Calculated properties

Calculations on Eu-151 Mossbauer data on EuSO4 (Pnma, #62) with r2SCAN meta-GGA yield a Eu isomer shift δ (vs. EuF3) of -15.9 mm/s, a Eu quadrupole coupling constant of 12.02 mm/s, a zz component of the Eu electric-field-gradient tensor in its principal axis system of 9.56 ×10²¹ V/m² and a quadrupole asymmetry parameter for europium of 0.80.